Si atom adsorption on the (111) surface of Cu (copper) (Fm-3m, cubic) (unreconstructed, with the B step (close-packed, with a triangular microfacet), on the vicinal (332) surface with terraces 11.7 Å wide, one Si per 7.6 Å of step, with Si in the terrace's middle, bonded to 3 Cu of the terrace) was studied in RPBE on rescaled PBEsol geometries (remark: not checked against measurements), where its energy relative to its best terrace site equals 0.04 eV.
Within HSE06, F substituting for O complexed with La substituting for Zr in ZrSiO4 (zirconium orthosilicate) (I4_1/amd, tetragonal) (charge -1, spin 1/2, about Cs symmetry, nucleus: O with 1 Si at 1.61 Å and 2 Zr at 2.18 to 2.21 Å, 2.21 Å from the atom with the most spin, mean of 2 alike) (remark: this charge is never the stable one) is found to have a principal ¹⁷O hyperfine value (smallest in size) of 2.06 MHz, a principal ¹⁷O hyperfine value (middle in size) of 7.84 MHz, a principal ¹⁷O hyperfine value (largest in size) of 8.28 MHz and a core-polarization part of the isotropic ¹⁷O hyperfine coupling of 0.74 MHz.
The band of the symmetric C-H stretch of CH3 bonded to N (2 modes per cell) at the reacting site after the step Si-H* + Mo(NtBu)2(NMe2)2 → Si-Mo(NtBu)2(NMe2)* + HNMe2 on H-saturated Si(100)-2×1 (two H per dimer, one on each Si) (1.2 nm² cell) was studied in r2SCAN+rVV10 (remark: the product may have lower forms), where its harmonic wavenumber (intensity-weighted mean) equals 2955 cm-1, its anharmonic wavenumber (Morse estimate) equals 2823 cm-1 and its harmonic wavenumber with D in place of H equals 2124 cm-1.
Within ωB97M-V/SMD//B3LYP-D4, the aqueous oxidation of the Ge-Ge bond of Ge(OGeH3)2(GeH3)-GeH3 (a cluster model of germanium under its native oxide) by HO2⁻ (3 further explicit waters, etchant at 1 mol/L, multistep oxidation) (remark: this method missed its lab check; the vibrations don't confirm a saddle) is found to have an electronic energy of the first transition state relative to the separated reactants (Ge-O forms) of -32.8 kJ/mol.
Within binary-encounter-Bethe (BEB) theory on G0W0 levels//ωB97X-D3(BJ), gaseous PMe2(tBu) (name: (tert-butyl)dimethylphosphine) (remark: not checked against measurements) is found to have an electron energy at the peak of the ionization cross section of 69 eV.
Within r2SCAN with HSE06 band edges, Ti on Si's site in GeSi3 (P-4m2) (an ordered alloy, on the 2g site with 2 Si + 2 Ge neighbours at a mean 2.38 Å, in the growth that favours it most, with chemical potentials relative to the elements of -1.66 eV for Ti and 0 eV for Si) (remark: not checked against measurements) is found to have a formation energy with Fermi level at valence band top (charge -2) of 5.86 eV.
Within HISS, an O vacancy with added 2 F near the interface of amorphous ZrO2 on amorphous Al2O3 (0.1 Å into the amorphous Al2O3 from interface 1) (remark: one site in one model; the defect moves or rebonds away from this site; includes a wider rearrangement of the stack; its depth differs with its charge; not checked against measurements) is found to have a binding energy (positive if bound) relative to 2 free F atoms (charge +1 before and after) of 7.71 eV.
Within one-shot HSE06 on r2SCAN+rVV10 orbitals and geometries, a (100)-oriented freestanding β-Ga2O3 (C2/m) film 6 cation layers thick (indexed on a 12.2 × 3.0 × 5.8 Å cell, 2×1 cell, bare, doped with 1 Sc for Ga per 35 Å² cell, dopants in the outermost cation layer) (remark: the same calculation in r2SCAN+rVV10 missed its lab check) is found to have a segregation energy from the film's middle (negative if favorable) of -0.158 eV per Sc.
a shorted capacitor of polar (Pca21) ZrO2 (001) between Ti-ended TiN(111) electrodes (8 cation planes thick, rock-salt TiN strained to fit the film, abrupt single-domain model, polarization counted from cubic fluorite, with 1/2 O removed for each outermost cation at its top interface, polarized away from the top interface) was studied in PBEsol with a finer k-mesh on r2SCAN+rVV10 geometries (remark: the same calculation in HSE06 missed its lab check), where its electron barrier (interface that the polarization points away from) equals 0.69 eV, its electron barrier (interface that the polarization points toward) equals 0.55 eV, its hole barrier (interface that the polarization points away from) equals 3.19 eV and its hole barrier (interface that the polarization points toward) equals 3.33 eV.
An In atom (bonded to 5 O; 3.99 Å from the defect) at interstitial H (charge +1; as a hydroxyl; nearest metals Zn at 2.3 Å, Zn at 2.5 Å, Zn at 2.8 Å, Ga at 3.1 Å and Zn at 3.1 Å) in In-Ga-Zn oxide (amorphous, 3:1:2 metal atomic ratio) was studied in r²SCAN (remark: such values missed their lab check, which had only other elements; a learned potential made the glass), where its quadrupole coupling C_Q of ¹¹⁵In equals -158 MHz and its field-gradient asymmetry η equals 0.62.
Within rev-vdW-DF2, the reaction Ru(acac)2* → Ru(CH3C(O)CHC(CH2)O)(acac)* + H* on Al/Ru-terminated RuAl(110) (acac: acetylacetonate) (remark: this method puts whole depositions too far uphill) is found to have a reaction energy (each species adsorbed separately) of -0.04 eV.
Within rev-vdW-DF2, Si3H8* dissociation to SiH3SiH2SiH2* + H* over Si-terminated HfSi(210) (lattice constants b < c < a) (remark: not checked against measurements; an adsorbate has partly split) is found to have a reaction energy (each species adsorbed separately) of -0.25 eV.
Within r2SCAN on HSE06 geometries, Fe substituting for Si in zinc-blende SiGe (an ordered alloy, charge -1, spin 5/2, about Td symmetry, nucleus: Ge with 3 Si at 2.39 Å and 1 Fe at 2.43 Å, 2.43 Å from the atom with the most spin, mean of 4 alike) (remark: the ground state is unsure; the isotropic part lacks core polarization) is found to have an isotropic ⁷³Ge hyperfine coupling a of -5.77 MHz and an axial ⁷³Ge hyperfine coupling b (A∥ = a + 2b) of -0.97 MHz.
Within r2SCAN+rVV10, the etch step (*N)2(*NH)SiCl + HF(g) → (*N)(*NH)SiClF + *NH (HF breaking the Si-N back bond (to *N)) on β-Si3N4(0001) with 6.0 Cl and 6.0 NH per nm² (1.50 nm² cell) is found to have a zero-point correction to the activation barrier (from the adsorbed state) of 0.00 eV, a zero-point correction to the transition-state energy (relative to the separated reactants) of 0.03 eV, a zero-point correction to the adsorption energy before reaction of 0.04 eV and a zero-point correction to the reaction energy (from the separated reactants to the product) of 0.11 eV.
Within r2SCAN+rVV10, the reaction CaI* + F* + SiI4(g) → CaI2* + SiFI3(g) at a top Ca atom (originally bonded to 7 F) on (111) CaF2 (1.52 nm² cell) (remark: not checked against measurements; a state may be metastable) is found to have a reaction energy of the ligand's uptake of -0.56 eV.
Within binary-encounter-Bethe (BEB) theory on G0W0 levels//ωB97X-D3(BJ), gaseous SeH(NEtMe) (name: (ethylmethylamido)hydridoselenium) (remark: this method missed its lab check) is found to have a peak total electron-impact ionization cross section of 16.2 Å².
Within PBEsol on HSE06 geometries, Zr substituting for In complexed with a missing In atom in bixbyite indium(III) oxide (charge -1, spin 1/2, on the In site with 6 O at a mean 2.18 Å and the In site with 6 O at a mean 2.19 Å, about C1 symmetry, nucleus: O with 4 In at 2.16 to 2.22 Å, 2.66 Å from the atom with the most spin) (remark: this charge is never the stable one) is found to have an isotropic ¹⁷O hyperfine coupling a of -1.59 MHz, an axial ¹⁷O hyperfine coupling b (A∥ = a + 2b) of -14.2 MHz and a net spin on the atom (in its Voronoi cell) of 0.088 electrons.
gaseous Mo(NtBu)F (name: (tert-butylimido)fluoromolybdenum) was studied in binary-encounter-Bethe (BEB) theory on G0W0 levels//ωB97X-D3(BJ) (remark: not checked against measurements), where its peak total electron-impact ionization cross section equals 20.2 Å² and its electron energy at the peak of the ionization cross section equals 77 eV.
The band of the antisymmetric Mo-F stretch of F bonded to Mo (one mode per cell) at the reacting site after the step MoF6 → MoF5* + F* on clean α-Al2O3(0001) surface (1.4 nm² cell) was studied in GGA-PBEsol (remark: the product may have lower forms), where its mean length of the stretching bonds equals 1.852 Å.
A C atom (bonded to 3 H and N; one of 8 alike) of intact adsorbed Sn(NMe2)4 on bare, unpassivated (10-10) GaN (coverage 1.01 per nm²) was studied in HSE06 ΔSCF on r2SCAN+rVV10 geometries (remark: not checked against measurements), where its core-level C 1s binding-energy shift (relative to C bonded to 3 H and N in gaseous Sn(NMe2)4) equals -0.13 eV.
Within ωB97M-V/SMD//B3LYP-D4, the second transition state in the aqueous cleavage of the Si-O bond of Si(OSiH3)F2-OSiH3 (a cluster model of SiO2) by acid hydrolysis with H3O⁺ (4 further explicit waters, etchant at 1 mol/L, associative path; at this point: 2 H transfers) is found to have a Si-O Wiberg bond order (bond to the leaving group) of 0.47, an intrinsic atomic orbital charge on the central Si of 1.97 e and an intrinsic atomic orbital charge on the leaving O of -0.92 e.
The reaction ZrH* + 3 F* → Zr vacancy + ZrHF3(g) at a top Zr atom (originally bonded to 6 F) on ZrF4 (amorphous) (1.39 nm² cell) was studied in RPBE//r2SCAN+rVV10 (remark: not checked against measurements; one site of one small amorphous model), where its desorption energy of the etch product equals 1.77 eV.
gaseous Al(CH2Ph)Cl2 (name: (benzyl)dichloroaluminium) was studied in binary-encounter-Bethe (BEB) theory on G0W0 levels//ωB97X-D3(BJ) (remark: not checked against measurements), where its total electron-impact ionization cross section at 10 eV equals 0.317 Å², its total electron-impact ionization cross section at 12 eV equals 1.10 Å², its total electron-impact ionization cross section at 15 eV equals 4.15 Å², its total electron-impact ionization cross section at 20 eV equals 10.2 Å², its total electron-impact ionization cross section at 30 eV equals 18.6 Å² and its total electron-impact ionization cross section at 50 eV equals 25.1 Å².
the transition state of the gas-phase abstraction Ru(cymene)(chd) + CH3 → Ru(cyclo[C(CH(CH2)(CH3))CHCHC(CH3)CHCH])(chd) + CH4 (doublet path; chd: 1,3-cyclohexadiene, cymene: p-cymene) was studied in ωB97X-D3(BJ), where its magnitude of the imaginary frequency equals 1799 cm-1, its total Hirshfeld charge on the first reactant's atoms equals 0.02 e and its net spin population on the first reactant's atoms equals 0.50.